## Mo(110)-(2×1) with 0.5 ML of O in threefold hollow sites, surface Mo atom (bonded to 2 O and 10 Mo, and to O of the adsorbate; 1.1 Å below the adsorbate-free surface's top heavy atom) beside reacted HCOOH (split into CHO2 (on Mo) and H (on O)), coverage 0.89 × 10¹⁴ cm⁻²
r2SCAN+rVV10 results
remark: other products may be lower
shortest bond length Mo-O: 2.04 Å
longest bond length Mo-O: 2.06 Å
shortest bond length Mo-Mo: 2.62 Å
longest bond length Mo-Mo: 3.17 Å
bond length Mo-O (to the adsorbate): 2.47 Å

## Si(100)(2×1) with 0.5 ML NH2 and 0.5 ML H paired on each dimer, with NH2 confined to one side of the row, Mo atom (bonded to 2 O and 2 Cl, and to 2 N of the surface) of intact adsorbed MoO2Cl2, coverage 0.85 × 10¹⁴ cm⁻²
r2SCAN+rVV10 results
remark: at best metastable, as a reacted form is lower
shortest bond length Mo-O: 1.68 Å
longest bond length Mo-O: 1.71 Å
shortest bond length Mo-Cl: 2.31 Å
longest bond length Mo-Cl: 2.42 Å
shortest bond length Mo-N (to the surface): 2.35 Å
longest bond length Mo-N (to the surface): 2.59 Å